1. hexagonal GaN (gallium nitride) (space group P6_3mc), (10-10) cleavage through a layer of substitutional P on N sites, wurtzite phase, P areal density 1.51 nm⁻², i.e. 1 per 4 in-plane primitive cells, no net charge, cleavage between atomic layers separated by 1.84 Å, mixed Ga/N termination on each side: PBEsol on rescaled r2SCAN geometries (remark: not checked against measurements) change in relaxed ideal work of fracture per P atom (energy at the new surface minus that in the bulk, negative if embrittling) -2.01 eV, relative shift of the relaxed separation work from the pure-crystal value -13.7 %, relaxed W_sep (total for the two surfaces) 3.06 J m⁻²
2. cubic CoSi2 (cobalt disilicide) (space group Fm-3m), (111) cleavage through a layer of substitutional P on Si sites, fluorite-type structure, 2.05 P per nm² (1 per 4 primitive surface cells), charge-neutral cell, cleaved between atomic planes 1.53 Å apart, Si-terminated on both sides: PBEsol on rescaled r2SCAN geometries (remark: not checked against measurements) change in relaxed ideal work of fracture per P atom (energy at the new surface minus that in the bulk, negative if embrittling) -0.74 eV, relative shift of the relaxed separation work from the pure-crystal value -7.1 %, relaxed W_sep (total for the two surfaces) 3.18 J m⁻²